First-principles data

optB88-vdW//rev-vdW-DF2 run on C4* (star) → CCC* + C* on RuAl(100) (Al-terminated), star-C4: three bare carbon atoms around a fourth (remark: not checked against measurements) finished: reaction energy (each species adsorbed separately) = -1.39 eV
r2SCAN-D4//PBE0-D3(BJ) run on gas-phase reaction Sn(OMe)4 + H2S → Sn(OMe)3(SH) + MeOH (remark: not checked against measurements) finished: reaction enthalpy at 298 K = -40.1 kJ/mol
HSE run on zincite (ZnO), N incorporated on the O sublattice, each chemical potential set to the energy per atom of the pure element (remark: not checked against measurements) finished: formation energy with Fermi level in mid gap = 5.08 eV, most stable charge with Fermi level in mid gap = 0.00 e, formation energy with Fermi level at valence band top (charge +1) = 4.69 eV, formation energy with Fermi level at valence band top (charge 0) = 5.08 eV, formation energy with Fermi level at valence band top (charge -1) = 6.45 eV
r2SCAN+rVV10 run on Si(111) with one H bonded to every outermost Si atom, etch step (*Si)3SiH + HF(g) + NH3(g) → (*Si)3SiF + H2(g) + NH3(g) (HF replacing H, with NH3 as the proton's relay), 1.15 nm² supercell finished: length of the new Si-F bond in the product = 1.62 Å
PBE0-D3(BJ)//ωB97X-D3(BJ) run on gas-phase dissociation InCl2(OMe) → InCl2 + OCH3 (remark: not checked against measurements) finished: bond dissociation energy at 0 K = 2.64 eV
B2GP-PLYP-D3(BJ)//ωB97X-D3(BJ) run on the gas-phase dissociative ionization e⁻ + Ti(SH)4 → Ti(SH)3⁺ + SH + 2 e⁻ (remark: not checked against measurements) finished: thermochemical threshold energy at 0 K = 10.79 eV
rev-vdW-DF2 run on Au on S's site in free-standing monolayer 2H-MoS2 (remark: such values missed their lab check) finished: transition level above valence band (+1/0) = 0.70 eV, transition level below conduction band (+1/0) = 1.03 eV, transition level relative to the vacuum level (+1/0) = -5.46 eV, transition level above valence band (0/-1) = 1.66 eV, transition level below conduction band (0/-1) = 0.07 eV, transition level relative to the vacuum level (0/-1) = -4.50 eV
ωB97M-V//ωB97X-D3(BJ) run on gaseous SiEt(OMe)2, name: ethyldimethoxosilicon finished: Si 3p share of the extra electron's orbital in the relaxed anion = 49 %, Si 3s share of the extra electron's orbital in the relaxed anion = 23 %, C 2p share of the extra electron's orbital in the relaxed anion = 11 %, O 2p share of the extra electron's orbital in the relaxed anion = 8 %, root-mean-square radius of the extra electron's orbital in the relaxed anion = 1.9 Å